Si-H bond scission in Si(SiH3)(OH)2-H by OH⁻ and N(CH3)4⁺ in aqueous solution (model of silicon), 3 further explicit waters, etchant at 1 mol/L, its parts already together, associative path / LC-ωPBE-D3(BJ)/SMD//B3LYP-D4 (remark: this method missed its lab check; the change with temperature is unreliable) / log10 of the reaction rate per bond in 1/s from the Eyring equation at 80 °C with the preassociated etchant complex at 1 M 6.1
HF2⁻-induced splitting of the Si–N bond of the water-solvated silicon nitride cluster Si(OH)3-NH2, 1 further explicit water, etchant at 1 mol/L, associative path / PBE0-D3(BJ)/SMD//B3LYP-D4 (remark: this method missed its lab check; the change with temperature is unreliable; with so few waters the barrier may be far off; ωB97M-V's Si-N barriers are far below those from measured etch rates) / log10 of the reaction rate per bond in 1/s from the Eyring equation at 80 °C with 1 M etchant 3.5
W–O bond cleavage in WO2(OH)-OWO2OH (WO3 cluster model) by HO2⁻ in aqueous solution with the anion's O–O bond left intact, 3 further explicit waters, etchant at 1 mol/L, a path on which the metal first binds the new group / LC-ωPBE-D3(BJ)/SMD//B3LYP-D4 (remark: this method missed its lab check; the change with temperature is unreliable; the metal has fewer neighbors than in many solids, so may react far more easily than its film; the metal may hold too few waters; ωB97M-V's barriers on metals are below measured ones; forms with a further bridge, which can be much lower, were left out) / log10 of the reaction rate per bond in 1/s from the Eyring equation at 80 °C with 1 M etchant 5.8
low-k OSG Si-O scission by HF2⁻(aq) with NH4⁺(aq) (cluster model Si(CH3)2(OH)-OSi(OH)3), 3 further explicit waters, etchant at 1 mol/L, its parts already together, associative path / ωB97M-V/C-PCM//B3LYP-D4 (remark: this method missed its lab check; the change with temperature is unreliable) / log10 of the reaction rate per bond in 1/s from the Eyring equation at 80 °C with the preassociated etchant complex at 1 M 0.4
the aqueous cleavage of the Si-Cl bond of Si(SiH3)3-Cl (a cluster model of silicon after a halogen's etch) by water, 4 further explicit waters, in pure water, associative path / r2SCAN-D4/SMD//B3LYP-D4 (remark: this method missed its lab check; the change with temperature is unreliable) / log10 k (Eyring, per bond, k in s⁻¹, 80 °C, pure water) 6.7 / log10 k (Eyring, per bond, k in s⁻¹, 160 °C, pure water) 6.3
aqueous cleavage of the Si-Si bond of SiF3-SiH2BH3⁻ (a cluster model of boron-doped silicon) by F⁻, 3 further explicit waters, etchant at 1 mol/L, associative path / ωB97M-V/C-PCM//B3LYP-D4 (remark: this method missed its lab check; the change with temperature is unreliable; continuum solvation is poor at so high a charge; a lower path may exist) / log10 of the reaction rate per bond in 1/s from the Eyring equation at 80 °C with 1 M etchant -8.1
breaking of the Si-Sn bond in a cluster model of SiGeSn, SiH2(OH)-SnH3, on reaction with HF2⁻ in the aqueous phase, 3 further explicit waters, etchant at 1 mol/L, associative path / PBE0-D3(BJ)/SMD//B3LYP-D4 (remark: this method missed its lab check; the change with temperature is unreliable; rough, as its top isn't a saddle) / log10 of the reaction rate per bond in 1/s from the Eyring equation at 80 °C with 1 M etchant 4.0
aqueous cleavage of the Zn-O bond of Zn(OH)(H2O)2-OZn(OH)(H2O)2 (a cluster model of an oxide of In, Ga, Zn or Sn, such as IGZO or ITO) by two HF, 3 further explicit waters, etchant at 1 mol/L, its parts already together, a path on which the metal first binds the new group / PBE0-D3(BJ)/SMD//B3LYP-D4 (remark: this method missed its lab check; the change with temperature is unreliable; the metal has fewer neighbors than in many solids, so may react far more easily than its film; the metal may hold too few waters; ωB97M-V's barriers on metals are below measured ones; forms with a further bridge, which can be much lower, were left out) / log10 of the reaction rate per bond in 1/s from the Eyring equation at 80 °C with the preassociated etchant complex at 1 M 6.5
Al–Sb bond cleavage in AlCl2(H2O)-SbH2 (a cluster model of AlSb) by H3PO4 in aqueous solution, 3 further explicit waters, etchant at 1 mol/L, a path on which the metal first binds the new group / ωB97M-V/C-PCM//B3LYP-D4 (remark: this method missed its lab check; the change with temperature is unreliable; the metal has fewer neighbors than in many solids, so may react far more easily than its film; the metal may hold too few waters; ωB97M-V's barriers on metals are below measured ones) / log10 of the reaction rate per bond in 1/s from the Eyring equation at 80 °C with 1 M etchant 8.1 / log10 of the reaction rate per bond in 1/s from the Eyring equation at 160 °C with 1 M etchant 6.9
Sn-O bond cleavage of the Sn(OH)3-OGa(OH)2(H2O) cluster for an oxide of In, Ga, Zn or Sn such as IGZO or ITO, by HCl in aqueous solution, 3 further explicit waters, etchant at 1 mol/L, its parts already together, a path on which the metal first binds the new group / LC-ωPBE-D3(BJ)/SMD//B3LYP-D4 (remark: this method missed its lab check; the metal has fewer neighbors than in many solids, so may react far more easily than its film; the metal may hold too few waters; ωB97M-V's barriers on metals are below measured ones; forms with a further bridge, which can be much lower, were left out) / log10 of the reaction rate per bond in 1/s from the Eyring equation at 25 °C with the preassociated etchant complex at 1 M 3.4
aqueous-phase scission of the Si-O linkage by HF2⁻ in the Si(CH3)(OH)2-OSiH3 cluster representing an organosilicate low-κ dielectric, 4 further explicit waters, etchant at 1 mol/L, associative path / LC-ωPBE-D3(BJ)/SMD//B3LYP-D4 (remark: this method missed its lab check; the change with temperature is unreliable) / log10 of the reaction rate per bond in 1/s from the Eyring equation at 80 °C with 1 M etchant 2.3
the aqueous cleavage of the Ge-Ge bond of Ge(GeH3)(OH)2-GeH3 (a cluster model of germanium) by OH⁻, no further explicit waters, etchant at 1 mol/L, associative path / ωB97M-V/C-PCM//B3LYP-D4 (remark: this method missed its lab check; the change with temperature is unreliable; with so few waters the barrier may be far off; ωB97M-V's barriers for Ge and SiGe are far above those from measured etch rates) / log10 of the reaction rate per bond in 1/s from the Eyring equation at 80 °C with 1 M etchant 6.8
breaking of the Si-Ge bond in a cluster model of SiGe, SiH2(GeH3)-GeH3, on reaction with OH⁻ in the aqueous phase, 6 further explicit waters, etchant at 1 mol/L, associative path / ωB97M-V/C-PCM//B3LYP-D4 (remark: this method missed its lab check; the change with temperature is unreliable; ωB97M-V's barriers for Ge and SiGe are far above those from measured etch rates) / log10 of the reaction rate per bond in 1/s from the Eyring equation at 80 °C with 1 M etchant 4.2
aqueous cleavage of the Si-O bond of Si(CH3)2-O in the ring Si(CH3)2O(SiH2O) (a cluster model of a low-k organosilicate) by HF2⁻, 3 further explicit waters, etchant at 1 mol/L, associative path / LC-ωPBE-D3(BJ)/SMD//B3LYP-D4 (remark: this method missed its lab check; the change with temperature is unreliable) / log10 of the reaction rate per bond in 1/s from the Eyring equation at 80 °C with 1 M etchant 5.5
the aqueous cleavage of the Si-N bond of Si(NH2)3-NH2 (a cluster model of silicon nitride) by OH⁻, 6 further explicit waters, etchant at 1 mol/L, associative path / r2SCAN-D4/SMD//B3LYP-D4 (remark: this method missed its lab check; the change with temperature is unreliable; ωB97M-V's Si-N barriers are far below those from measured etch rates) / log10 of the reaction rate per bond in 1/s from the Eyring equation at 80 °C with 1 M etchant 4.0
Br2-induced oxidation in water of the Ga–Sb linkage in a GaCl2(H2O)–SbH2 cluster representing GaSb, 3 further explicit waters, etchant at 1 mol/L, multistep oxidation / r2SCAN-D4/SMD//B3LYP-D4 (remark: this method missed its lab check; the change with temperature is unreliable; a deeper minimum may come first, from which it would be higher; rough, as its top isn't a saddle; the metal has fewer neighbors than in many solids, so may react far more easily than its film; the metal may hold too few waters; ωB97M-V's barriers on metals are below measured ones) / log10 of the reaction rate per bond in 1/s from the Eyring equation at 80 °C with 1 M etchant 10.0
Si–Ge bond cleavage in SiF3-Ge(GeH3)3 (a cluster model of SiGe) by HF in aqueous solution, 3 further explicit waters, etchant at 1 mol/L, associative path / LC-ωPBE-D3(BJ)/SMD//B3LYP-D4 (remark: this method missed its lab check; the change with temperature is unreliable; B3LYP-D4 and ωB97M-V disagree, so the saddle may be misplaced; a lower path may exist; ωB97M-V's barriers for Ge and SiGe are far above those from measured etch rates) / log10 of the reaction rate per bond in 1/s from the Eyring equation at 80 °C with 1 M etchant -2.9
aqueous cleavage of the Si-H bond of Si(CH3)3-H (a cluster model of hydrogen-rich SiC or SiCO) by water, 3 further explicit waters, in pure water, direct path with no adduct / LC-ωPBE-D3(BJ)/SMD//B3LYP-D4 (remark: this method missed its lab check; the change with temperature is unreliable) / log10 k (Eyring, per bond, k in s⁻¹, 80 °C, pure water) -12.2 / log10 k (Eyring, per bond, k in s⁻¹, 160 °C, pure water) -8.7
reaction of the SiGe model cluster SiH(GeH3)(OH)-GeH3 with HF2⁻ and NH4⁺ in water that breaks the Si–Ge bond, 3 further explicit waters, etchant at 1 mol/L, its parts already together, associative path / PBE0-D3(BJ)/SMD//B3LYP-D4 (remark: this method missed its lab check; the change with temperature is unreliable; ωB97M-V's barriers for Ge and SiGe are far above those from measured etch rates) / log10 of the reaction rate per bond in 1/s from the Eyring equation at 80 °C with the preassociated etchant complex at 1 M 2.5
aqueous oxidation of the Si-H bond of Si(SiH3)(CH3)(OH)-H (a cluster model of silicon with carbon) by peracetic acid, 3 further explicit waters, etchant at 1 mol/L, multistep oxidation / PBE0-D3(BJ)/SMD//B3LYP-D4 (remark: this method missed its lab check) / log10 of the reaction rate per bond in 1/s from the Eyring equation at 25 °C with 1 M etchant -4.2
Si-H bond oxidation by H2O2 in water (SiGeSn cluster model Si(SiH3)(SnH3)(OH)-H), 3 further explicit waters, etchant at 1 mol/L, one-step oxidation / LC-ωPBE-D3(BJ)/SMD//B3LYP-D4 (remark: this method missed its lab check; the change with temperature is unreliable; a lower path may exist) / log10 of the reaction rate per bond in 1/s from the Eyring equation at 80 °C with 1 M etchant -11.6
the aqueous cleavage of the Si-H bond of SiH2(GeH3)-H (a cluster model of SiGe) by water (helped by NH3), 3 further explicit waters, etchant at 1 mol/L, associative path / LC-ωPBE-D3(BJ)/SMD//B3LYP-D4 (remark: this method missed its lab check; the change with temperature is unreliable) / log10 of the reaction rate per bond in 1/s from the Eyring equation at 80 °C with 1 M etchant -2.6
aqueous Hf–N bond cleavage by H2O2 (O–O bond intact) in the HfF3-NHHf(OH)3 cluster model of an oxidized hafnium nitride surface, 3 further explicit waters, etchant at 1 mol/L, a path on which the metal first binds the new group / ωB97M-V/C-PCM//B3LYP-D4 (remark: this method missed its lab check; the change with temperature is unreliable; the metal has fewer neighbors than in many solids, so may react far more easily than its film; the metal may hold too few waters; ωB97M-V's barriers on metals are below measured ones; forms with a further bridge, which can be much lower, were left out) / log10 of the reaction rate per bond in 1/s from the Eyring equation at 80 °C with 1 M etchant 1.1
Si–Ge bond oxidation in Si(GeH3)(OH)2-GeH3 (SiGe model cluster) by aqueous HO2⁻, 2 further explicit waters, etchant at 1 mol/L, multistep oxidation / ωB97M-V/C-PCM//B3LYP-D4 (remark: this method missed its lab check; the change with temperature is unreliable; rough, as its top isn't a saddle; ωB97M-V's barriers for Ge and SiGe are far above those from measured etch rates) / log10 of the reaction rate per bond in 1/s from the Eyring equation at 80 °C with 1 M etchant 6.6